crystal; symmetry; system; functional; remark; decrease in the lattice contribution to the thermal conductivity at 300 K [%]; excess thermal resistivity at 300 K [m K/kW]
4H-silicon carbide; #186; Ga-for-C substitution, 4H polytype, hexagonal (h) C site, charge +1, 2 unpaired electrons, no free-carrier scattering, 1e20 defects/cm³, averaged over directions; PBEsol (partly with r²SCAN force constants) + T-matrix and Boltzmann transport; "the same calculation in r2SCAN missed its lab check on dopants that give free carriers; the defect's scattering is probably a little low; leaves out scattering by the defect's spin or reorientation; from a small supercell, whose images affect the defect strongly; sensitive to a small gap between the defect's levels"; 71; 5.7